We ran r2SCAN+rVV10 with HSE06 band edges on PtS2 monolayer/Mg (0001) (remark: the sheet didn't stay whole; this method failed a lab check: a barrier's change between two contacts, against spectra) and found that its electron barrier is 1.263 eV and its hole barrier is 1.387 eV.
When Pt3Sn(111) on MoO3(100) (molybdite structure) is calculated with r2SCAN+rVV10 with HSE06 band edges, the electron barrier is 0.39 eV.
When HfN (100) [Fm-3m]/Ba5Sb4 (001) [Cmce] is calculated with r2SCAN+rVV10 with HSE06 band edges (remark: this method failed a lab check: a barrier's change between two metals on one substrate), the electron barrier is 0.19 eV and the hole barrier is 0.52 eV.
We ran r2SCAN+rVV10 with HSE06 band edges on Ag(111) on ZrO2(001) (baddeleyite structure) and found that its electron barrier is 1.13 eV.
We ran r2SCAN with HSE06 band edges on β-Ga2O3 (001) with a Ru overlayer (remark: this method failed its lab check) and found that its electron barrier is 0.86 eV and its hole barrier is 3.33 eV.
We ran r2SCAN+rVV10 with HSE06 band edges on P42/mnm MoO2(001) on Ia-3 Lu2O3(100) (remark: this method failed a lab check: a barrier's change between two metals on one substrate) and found that its electron barrier is 2.38 eV and its hole barrier is 3.34 eV.
When Ta2N (10-10) [P-31m]/ScAlN2 (010) [Pmc2_1] [wurtzite (10-10)] is calculated with r2SCAN+rVV10 with HSE06 band edges (remark: this method failed a lab check: a barrier's change between two metals on one substrate), the electron barrier is 1.91 eV and the hole barrier is 2.30 eV.
We ran r2SCAN with HSE06 band edges on Si (110) with a WC overlayer (remark: this method failed its lab check) and found that its electron barrier is 0.34 eV and its hole barrier is 0.78 eV.
When Pm-3m HoRh(110) on P42/mnm SnO2(110) is calculated with r2SCAN+rVV10 with HSE06 band edges (remark: this method failed a lab check: a barrier's change between two metals on one substrate; 4f levels left out), the electron barrier is -0.44 eV and the hole barrier is 3.29 eV.
We ran r2SCAN+rVV10 with HSE06 band edges on SrNb4O6 (001) [P4/mmm]/GaP (110) [F-43m] (remark: this method failed a lab check: a barrier's change between two metals on one substrate) and found that its electron barrier is 0.72 eV and its hole barrier is 1.49 eV.
When Si (111) with a WRh3 overlayer is calculated with r2SCAN with HSE06 band edges (remark: this method failed its lab check), the electron barrier is 0.63 eV and the hole barrier is 0.49 eV.
We ran r2SCAN with HSE06 band edges on O-terminated diamond (001) with an YIn overlayer (remark: this method failed its lab check) and found that its electron barrier is 4.58 eV and its hole barrier is 0.72 eV.
We ran HSE06 on C49-TiSi2(021)/Si(110) interface with Y substituted for Ti (1.19×10¹⁴ per cm²) (remark: an idealized interface; the same calculation in r2SCAN failed its lab check) and found that its electron barrier is 0.53 eV and its hole barrier is 0.62 eV.
We ran r2SCAN with hybrid band edges on the GaN/Ta0.7Zn0.3O1.49N0.37 interface (remark: a learned potential made the glass; this method failed a lab check: barrier for electrons) and found that its electron barrier is 0.963 eV.
We ran r2SCAN with hybrid band edges on the GaAs/GaO1.29N0.14 interface (remark: a learned potential made the glass; this method failed its lab check) and found that its electron barrier is -0.287 eV and its hole barrier is 3.343 eV.
We ran r2SCAN+rVV10 with HSE06 band edges on P6/mmm La10Si8O3(10-10) on I4/mmm Ca4P2O(001) (remark: this method failed a lab check: a barrier's change between two metals on one substrate) and found that its electron barrier is 0.54 eV and its hole barrier is 1.50 eV.
When Hf5Al3N (10-10) [P6_3/mcm]/CdP2 (100) [Pna2_1] is calculated with r2SCAN+rVV10 with HSE06 band edges (remark: this method failed a lab check: a barrier's change between two metals on one substrate), the electron barrier is 0.92 eV and the hole barrier is 1.20 eV.
We ran r2SCAN+rVV10 with HSE06 band edges on Fe (110) [Im-3m]/Y3TaO7 (110) [C222_1] (remark: this method failed a lab check: a barrier's change between two metals on one substrate) and found that its electron barrier is 0.71 eV and its hole barrier is 4.36 eV.
We ran r2SCAN+rVV10 with HSE06 band edges on the ZnO (10−10) (wurtzite type)–CuZn (110) interface and found that its electron barrier is 0.32 eV.
When Sc2Sb on Si(001) is calculated with r2SCAN with HSE06 band edges (remark: this method failed its lab check), the electron barrier is 0.10 eV and the hole barrier is 1.02 eV.
We ran r2SCAN+rVV10 with HSE06 band edges on ScAl3 (110) [Pm-3m]/CdTe (110) [F-43m] (remark: this method failed a lab check: a barrier's change between two metals on one substrate) and found that its electron barrier is 0.24 eV and its hole barrier is 1.05 eV.
We ran r2SCAN+rVV10 with HSE06 band edges on monolayer SnS on IrTe2 (remark: this method failed a lab check: a barrier's change between two contacts, against spectra) and found that its electron barrier is 1.401 eV and its hole barrier is 0.737 eV.
We ran r2SCAN with HSE06 band edges on Si (111) with an ErAu overlayer (remark: this method failed its lab check; 4f levels left out) and found that its electron barrier is 0.32 eV and its hole barrier is 0.79 eV.
We ran r2SCAN with HSE06 band edges on GaN (000-1) with a HfPt3 overlayer (remark: this method failed its lab check) and found that its electron barrier is 1.07 eV and its hole barrier is 2.09 eV.